First-principles data

Crystal; Space group; System; Theory; Theoretical direct band gap [eV]
Cu2SnS3; Cmc21; (100) surface, 11.4 Å film; HSEsol; 1.207
Sn₂Te₅(100) surface; C2/m, #12; 5.8 Å slab; HISS; 1.764
KHgS; C2/m, #12; -; r2SCAN+rVV10; 1.333
BaZnTiSe₄; -; (100)-oriented slab, ~12 Å thick, indexed on the ordered crystal's axes; TM; 1.961